First-principles data

1. Ti₃MoSi₄ (titanium molybdenum silicide) (Cmc2₁): MACE-MPA-0 (machine-learned potential) ΔEf -0.65 eV atom⁻¹
2. La₂PtNiZn₄ intermetallic (Amm2): r²SCAN+rVV10 ΔEf -0.57 eV atom⁻¹
3. WIr2Co (Ama2): PBEsol ΔEf -0.27 eV atom⁻¹
4. InGaSTe (P-3m1): rVV10 ΔEf -0.38 eV atom⁻¹
5. In2Ga4PSb5 (P3m1): SG4 ΔEf -0.01 eV atom⁻¹
6. CaSb (P63/mmc): BEEF-vdW ΔEf -0.91 eV atom⁻¹
7. Sr2ZnReO6 (I4/m): SevenNet-l3i5 (machine-learned potential) ΔEf -2.15 eV atom⁻¹
8. Ti₆TeSe (Pm-3): r2SCAN ΔEf -0.39 eV atom⁻¹
9. AuCoS2 (R-3m): PBEsol ΔEf -0.42 eV atom⁻¹
10. Sr₃ZnIn intermetallic (Cmcm): r2SCAN ΔEf -0.31 eV atom⁻¹
11. TaNbMo2Co10Al2 (Imm2): AM05 (remark: doubtful: it includes the strain energy of another functional's geometry) ΔEf -0.19 eV atom⁻¹
12. Ni3RhAg2Cu6 (I4mm): PBEsol ΔEf 0.10 eV atom⁻¹
13. CoPtNi₃ intermetallic (I4mm): r2SCAN (remark: doubtful: it includes the strain energy of another functional's geometry) ΔEf 0.00 eV atom⁻¹
14. Y₂Sc₆Sb₃As₅ (Imm2): r2SCAN ΔEf -1.41 eV atom⁻¹
15. Ga₅PAs₄ (I-4m2): SevenNet-l3i5 (machine-learned potential) ΔEf -0.36 eV atom⁻¹
16. Sr2SbNO3 (Cmcm): HSE06 ΔEf -1.84 eV atom⁻¹
17. YHBrI (R3m), nanosheet, 1-layer-thick film: r²SCAN+D3(BJ) ΔEf -1.70 eV atom⁻¹
18. Bi₈Te₉S₃ (Pm): rev-vdW-DF2 ΔEf -0.23 eV atom⁻¹
19. zirconium disulphide (ZrS₂) (Fd-3m): LDA (remark: doubtful: it includes the strain energy of another functional's geometry) ΔEf -1.73 eV atom⁻¹; vs measured: ZrS2 (hexagonal, P-3m1): formation enthalpy -577.4 kJ/mol (298 K)
20. Ta₃Nb₃Ga₂N₂ (tantalum niobium gallium nitride) (Cm): r²SCAN-L ΔEf -0.72 eV atom⁻¹
21. Ag2TiTe3 (Cmc21): SevenNet-0 (machine-learned potential) ΔEf -0.27 eV atom⁻¹
22. Sc₆MnGa₅ intermetallic (Immm): r2SCAN ΔEf -0.55 eV atom⁻¹
23. Fr2NaInF6 (Fm-3m): PET-MAD-S 1.6 (machine-learned potential) ΔEf -3.00 eV atom⁻¹
24. ZrSSe (Pnma): MACE-MPA-0 (machine-learned potential) ΔEf -1.34 eV atom⁻¹
25. Ir₄Zn₅ intermetallic (I4/mmm): PET-OMat-S (machine-learned potential) ΔEf -0.13 eV atom⁻¹
26. MgHfZrZn intermetallic (P4mm): HSE06 (remark: doubtful: it includes the strain energy of another functional's geometry) ΔEf -0.09 eV atom⁻¹
27. Cd₂Zn₅S₅Se₂ (R3m): PET-OMat-S (machine-learned potential) ΔEf -0.72 eV atom⁻¹
28. Ti₆Ir₅ intermetallic (Cmmm): OFR2 (remark: doubtful: it includes the strain energy of another functional's geometry) ΔEf -0.80 eV atom⁻¹
29. B₅N₃As₂ (Cm): r2SCAN ΔEf -0.22 eV atom⁻¹
30. LaIr2GeSi (I4mm): HSE06 (remark: doubtful: it includes the strain energy of another functional's geometry) ΔEf -1.10 eV atom⁻¹
31. CdZnS₂ (cadmium zinc sulfide) (Pna2₁): r2SCAN ΔEf -0.91 eV atom⁻¹
32. CdHg₄Se₄Te (I-4m2): r²SCAN+D4 (remark: doubtful: it includes the strain energy of another functional's geometry) ΔEf -0.31 eV atom⁻¹